First-principles data

The (100) surface of Sc3Pb [I4/mmm] (6.5 Å film) was studied in rVV10 (remark: doubtful: it includes the strain energy of another functional's geometry), where its specific surface energy equals 1.22 J/m².
The (100) face of VWN2 [Imm2] (film 8.4 angstroms in thickness) was studied in DFT-PBEsol, where its specific surface energy equals 2.92 J/m².
Within DFT-PBEsol, the (11-20) face of CdZnSSe [R3m] (film 6.0 angstroms in thickness) is found to have a specific surface energy of 0.36 J/m².
Within DFT-PBE, the (110) surface of TiNb2CN2 [I4mm] (8.8 Å film) is found to have a specific surface energy of 1.25 J/m².